Simulation summary

[PET-MAD-S 1.6 (machine-learned potential)] Al6PAs2Sb3 in Pm: formation energy = -0.41 eV atom⁻¹
[PET-OMat-S (machine-learned potential)] Ga₅AlN₆ in P31m, under biaxial strain of +1.5% in the (0001) plane: strain energy Es = 6.609 meV/atom, average of the two in-plane principal stresses (tension taken as positive) = 5.904 GPa
[SevenNet-0+D3(BJ) (machine-learned potential)] LuAgZnP₂ in P3m1, +2% strain along the [0001] axis, no transverse cell relaxation: strain energy Es = 3.068 meV/atom, longitudinal stress in uniaxial tension (+) or compression (−) = 2.659 GPa
[PW91] InBAl₂N₄ in P4̄2m: cell volume per atom = 10.4 A^3/atom